Computed values

formula & space group & system & functional & remark & result \\
\hline
Ge:ZrO$_{2}$, monoclinic P21/c, with Ge on 3.12% of cation sites and uncompensated V_O on 3.12% of O sites & - & 0 GPa, Zr$_{31}$GeO$_{62}$ quasirandom supercell, single configuration & DFT-LDA & not checked against measurements & shortest edge of the pseudocubic cell 5.081 Å; middle edge of the pseudocubic cell 5.175 Å; longest edge of the pseudocubic cell 5.250 Å \\
an isolated pair of neutral S and Sb atoms & - & lowest electronic state found, the interaction energy over the bare nuclei's repulsion & scalar-relativistic r2SCAN & not checked against measurements & screening function (0.25 Å apart) 0.183; screening function (0.3 Å apart) 0.147; screening function (0.35 Å apart) 0.117; screening function (0.4 Å apart) 0.0941; screening function (0.45 Å apart) 0.0767; screening function (0.5 Å apart) 0.0636 \\
bare TaC(100) & - & - & r2SCAN+rVV10 & - & d-band centre of top-layer Ta relative to the Fermi level 0.70 eV \\
antipolar orthorhombic Pbca Hf$_{0.5}$Zr$_{0.5}$O$_{2}$ with cation fractions of 6.25% calcium and 6.25% tungsten & - & 0 GPa, Hf$_{14}$Zr$_{14}$Ca$_{2}$W$_{2}$O$_{64}$ quasirandom supercell, single configuration & DFT (PBEsol) & not checked against measurements & energy relative to the polar Pca21 phase -12.5 meV per formula unit \\
reaction (MeCp)* → cyclo[C(CH2)CHCHCHCH]* + H* on Rh(211) & - & - & RPBE//rev-vdW-DF2 & not checked against measurements & reaction energy (each species adsorbed separately) 0.00 eV \\
Bi-substituted GaAs (F-43m, 1.56% Bi occupancy on the As site, 3.4×10²⁰ cm⁻³) & - & periodic charge-neutral doping, pristine r2SCAN lattice constants, SOC not included & r2SCAN meta-GGA & not checked against measurements & dopant scattering potential for electrons (rms matrix element times cell volume, between states 0.96 Å⁻¹ apart and 0.43 eV from the band edge) 43 eV Å³ \\
gaseous PBr2 & - & name: phosphorus dibromide & CCSD(T)//ωB97X-D3(BJ) & not checked against measurements & vertical ionization energy 8.51 eV; adiabatic ionization energy 8.41 eV; vertical electron affinity 1.64 eV; adiabatic electron affinity 1.87 eV; anion vertical detachment energy 1.97 eV \\
bond-breaking step that turns adsorbed CHOH into adsorbed HCO plus hydrogen adatom on Al/Co-terminated CoAl(110) & - & - & rev-vdW-DF2 & - & O-H distance in the transition state (breaking bond) 1.45 Å; magnitude of the transition state's imaginary frequency (rigid slab) 987 cm-1; net Bader charge on the adsorbate in the transition state -0.32 e; zero-point correction to the forward barrier -0.18 eV \\
a-InGaZnO (In:Ga:Zn = 4:2:3) & - & O atom (bonded to 2 In and 2 Zn; 3.28 Å from the defect) at an O vacancy (charge +2; the missing O was bonded to 1 Ga and 2 Zn; nearest metals Zn at 2.0 Å, Ga at 2.1 Å, Zn at 2.3 Å, In at 3.5 Å and Ga at 3.6 Å) & LAK on r2SCAN geometries & such values missed their lab check; a learned potential made the glass & quadrupole coupling C_Q of ¹⁷O -1.76 MHz \\
gaseous MoO2S & - & name: dioxosulfidomolybdenum & ωB97X-D3(BJ) & - & zero-point energy 0.214 eV \\
gas-phase reaction As(NMe2)3 + HF → AsF(NMe2)2 + HNMe2 & - & - & transition-state theory on ωB97M(2)//PBE0-D3(BJ) & not checked against measurements; the reactants first form a complex; the barrier from the reactants' complex may be much higher & log10 of the rate per molecule in s⁻¹ under 100 Pa of the co-reactant (200 °C) 2.0; log10 of the rate per molecule in s⁻¹ under 100 Pa of the co-reactant (300 °C) 2.1; log10 of the rate per molecule in s⁻¹ under 100 Pa of the co-reactant (400 °C) 2.2 \\
an isolated pair of neutral Kr and Pb atoms & - & lowest electronic state found, head-on collision, by centre-of-mass energy & scalar-relativistic r2SCAN & not checked against measurements & distance of closest approach (at 300 eV) 0.977 Å; distance of closest approach (at 1000 eV) 0.723 Å; distance of closest approach (at 3000 eV) 0.524 Å \\
C$_{6}$H$_{6}$(ads) layer on C49-TiSi$_{2}$(021) (Si-term., a < c < b) & - & simulation cell of 1.9 nm² in the surface plane & optB88-vdW//rev-vdW-DF2 & not checked against measurements; the surface itself rearranges; at best metastable in rev-vdW-DF2; a forced packing, past saturation & mean adsorption energy per adsorbate (negative if bound) (3.2 per nm²) -0.29 eV \\
bond-breaking step that turns adsorbed CH$_{3}$N(CH)CH$_{2}$ into adsorbed CH$_{3}$N(CH)CH plus hydrogen adatom on Al/Ir-terminated IrAl(110) & - & - & RPBE//rev-vdW-DF2 & - & activation barrier from the adsorbed reactant 1.03 eV \\
β-Ga$_{2}$O$_{3}$ film (C2/m phase, ($\bar{2}$01) orientation, free-standing, 6 cation layers) & - & orientation referred to a 12.2 Å × 3.0 Å × 5.8 Å cell, 2×1 periodic cell, after adsorption of 2 HF per 45 Å² on each face & r2SCAN+rVV10 & not checked against measurements & surface stress along the cell's 6.08 Å edge (positive if tensile) 3.74 N/m; surface stress perpendicular to the cell's 6.08 Å edge (positive if tensile) 0.36 N/m; magnitude of the shear surface stress along the cell's 6.08 Å edge 0.01 N/m \\
a-InGaZnO (In:Ga:Zn = 1:3:2) & - & O atom (bonded to 2 In, 1 Ga and 1 Zn; 3.84 Å from the defect) at an O vacancy (charge +2; the missing O was bonded to 1 In, 1 Ga and 1 Zn; nearest metals Zn at 2.4 Å, In at 2.5 Å, Ga at 2.8 Å, Zn at 3.1 Å and Zn at 3.3 Å) & LAK on r2SCAN geometries & such values missed their lab check; a learned potential made the glass & quadrupole coupling C_Q of ¹⁷O 2.47 MHz \\
amorphous HfO$_{2}$ with 6.7 OH/nm² & - & reaction [C6H6N]* + HfI4 → I* + [C6H6N]HfI3 at a full inhibitor layer of aniline (bound by aniline + OH* → C6H6N* + H2O; 4.2 per nm²), supercell area 1.19 nm², p$_{gas}$ = 10 Pa & transition-state theory on optB88-vdW//r2SCAN+rVV10 & not checked against measurements; from a constrained structure, not a true saddle; one patch of a glass that a learned potential made; with estimated vibrations & Arrhenius activation energy of the reaction from the adsorbed state (250 °C) 1.44 eV; log10 of the rate constant of the reaction from the adsorbed state in s⁻¹ (250 °C) -1.9; log10 of the reverse rate constant in s⁻¹ (250 °C) 0.2; log10 of the reaction probability per collision (250 °C) -13.7 \\
organosilicate glass (SiCOH) with CH2 as a quarter of its bridges (modelled as Si32C16O48H32) & - & reaction Si-O + H2 → Si-H + H-O of one molecule with one Si-O bond, at one 1.62 Å bond picked as typical, with the attacked Si bonded to 3 O and 1 C, and the leaving O to 2 Si at an angle of 138° to the bond & r2SCAN on r2SCAN+rVV10 geometries & the same calculation in r2SCAN+rVV10 missed its lab check on reaction energies; the glass is a bond-switching model & reaction energy (from the free gas and the empty glass, negative if favourable) 2.05 eV \\
near-interface V_O in a Hf$_{0.5}$Zr$_{0.5}$O$_{2}$/SiO$_{2}$/Si(001) heterostructure & - & 0.9 Å into the amorphous Hf0.5Zr0.5O2 from interface 3, the second interface of SiO2 with Hf0.5Zr0.5O2, at a site bonded to 1 Si + 2 Zr & HSE06 hybrid DFT & one site in one model; one charge is only metastable; the glass itself may hold the carrier; this method missed its lab check & vertical level above valence band of Si (charge -1 to 0) 0.30 eV; relaxation energy after the vertical transition (charge -1 to 0) 1.01 eV; mass-weighted displacement ΔQ between the charge states (0/-1) 3.7 amu^½ Å \\
W_Al in Al$_{3}$Ti(110) (Al termination, depth 5.4 Å) & - & - & rev-vdW-DF2 & - & height of W above the clean surface's top atoms -5.33 Å; displacement of W from the lattice site 0.03 Å; distance from W to the nearest Al 2.72 Å; distance from W to the nearest Ti 2.80 Å; Bader charge of W -2.20 e; largest displacement of a host atom 0.07 Å \\
CNH$_{2}$* → CNH* + H* on the Si-terminated tetragonal WSi$_{2}$(112) surface & - & - & RPBE//rev-vdW-DF2 & the surface itself rearranges & activation barrier from the adsorbed reactant 1.01 eV \\
SiO2 & P3121 & α-quartz structure & DFT (PBEsol) & - & lattice constant a 4.949 Å; lattice constant c 5.442 Å \\
fluorinated silicate glass (SiOF) containing 7 at.% F (Si$_{36}$F$_{8}$O$_{68}$ cell) & - & one NO molecule & r2SCAN+rVV10 & not checked against measurements; the glass is a bond-switching model; the search can miss sites where the gas takes an electron or reacts & solution energy at the lowest site (from the free gas, negative if bound, median over 5 cells) -0.33 eV; solution energy at the lowest site with zero-point energy (from the free gas, negative if bound, median over 5 cells) -0.30 eV \\
bare Mo(110) slab & - & tricarbonyl(trimethylenemethane)ruthenium adsorbed, lateral cell area: 1.12 nm² & rev-vdW-DF2//r2SCAN+rVV10 & this method missed its lab check on desorption; the adsorbed molecule has a nearly broken bond & molecular adsorption energy (negative if bound) -5.14 eV \\